| Compound | Space group | Case | Method | Maximum change in position of a host atom [angstrom] |
|---|---|---|---|---|
| Sc4GeCBi | P2_1/m, monoclinic | Ge_i (q = 0), 28-atom supercell | DFT-r2SCAN | 1.157 |